Computed values

| crystal | symmetry | case | theory | remark | carbon-13 contact hyperfine coupling [MHz] | dipolar ¹³C hyperfine coupling constant T (A∥ = a_iso + 2T) [MHz] | Voronoi spin population of the atom [electrons] | s-orbital spin population in the atom's PAW sphere [electrons] |
|---|---|---|---|---|---|---|---|---|
| 3C-SiC | No. 216 | F replacing C, 3C polytype, charge +2, spin 1/2, about C3v symmetry, nucleus: C with 4 Si at 1.87 to 1.89 Å, 3.57 Å from the atom with the most spin, mean of 3 alike | HSE06 hybrid DFT | probably depends on the cell's size | 11.9 | 0.07 | 0.002 | 0.002 |